Calculated properties

r2SCAN on HSE06 geometries run on rutile TiO2, titanium-site nickel, q = -2, S = 1, near-D2h (mmm) point group finished: net spin on all the Ni atoms = 1.65 electrons, net spin on all the O atoms = 0.25 electrons, net spin on all the Ti atoms = 0.11 electrons